Calculated properties

crystal & symmetry & case & theory & remark & result \\
\hline
orthorhombic HgZnSe$_2$ & Pna2$_1$, orthorhombic & temperature: 300 & Boltzmann equation in PBEsol & without scattering by electrons & mean lattice thermal conductivity at 300 K by the Boltzmann equation in PBEsol 1.28 W/(m K); lattice thermal conductivity in its worst direction at 300 K by the Boltzmann equation in PBEsol 1.22 W/(m K); ratio of the best direction's lattice thermal conductivity to the worst's at 300 K by the Boltzmann equation in PBEsol 1.13 \\
rock-salt MgS & Fm-3m & temperature: 300, grain: 20 & Boltzmann equation in PBEsol & - & mean lattice thermal conductivity at 300 K by the Boltzmann equation in PBEsol 17.61 W/(m K); lattice thermal conductivity in its worst direction at 300 K by the Boltzmann equation in PBEsol 17.61 W/(m K); ratio of the best direction's lattice thermal conductivity to the worst's at 300 K by the Boltzmann equation in PBEsol 1.00; mean width of the phonons, as a share of their frequency, at 300 K by the Boltzmann equation in PBEsol 1.34 %; share of the lattice thermal conductivity that is tunnelling between modes at 300 K by the Boltzmann equation in PBEsol 1.01 %; mean lattice thermal conductivity in grains of 20 nm at 300 K by the Boltzmann equation in PBEsol 8.02 W/(m K) \\